Q: What does PBEsol give for an uncharged 180° domain wall in an NbOI2-type monolayer of NbOI2 (started within a pair of chains, two walls per 4 cells) (remark: not checked against measurements; the wall may be at a saddle, and functionals differ widely)?
A: The domain-wall energy per unit length (negative when stripes are favoured) is 0.05 meV/Å, the wall width (from the steepest gradient between rows) is 3.5 Å and the peak polar displacement between the walls normalised to that of the uniformly polarised layer is 0.97.